Simulation summary

TiI3 adsorbate on Al-terminated γ-TiAl (110) was studied in rev-vdW-DF2, where its ZPE change on adsorption equals 0.02 eV, its Bader charge on the adsorbate (net) equals -0.75 e, its adsorbate-induced work function change, one adsorbate per 1.37 nm² equals 0.24 eV and its wavenumber of the stiffest harmonic adsorbate mode equals 235 cm-1.
the gas-phase dissociative electron attachment e⁻ + PMe2(SMe) → PMe(SMe) + CH3⁻ was studied in CCSD(T)//ωB97X-D3(BJ) (remark: not checked against measurements), where its thermochemical threshold at 0 K equals 2.83 eV.
Within DFT (PBEsol), randomly placed C vacancies in cubic titanium(IV) carbide (Fm-3m) (C-site fraction 24%, overall site fraction 12.0/100) is found to have a root-mean-square displacement of atoms from their ideal lattice positions of 0.07 Å and a largest principal strain against the perfect crystal at equal volume (in any cell, uncertain by up to 2 points) of 0.2 %.
wurtzite AlN with 33.3% Zn and 16.7% V on the cation sublattice (fully relaxed, one Al24Zn16V8N48 SQS, lowest unconstrained polarization switching pathway found for 48 f.u.) was studied in r²SCAN+rVV10, where its transition-state cell volume normalized per cation site equals 22.33 Å^3, its c/a at the transition state equals 1.613 and its calculated bandgap (at the transition state) equals 0.55 eV.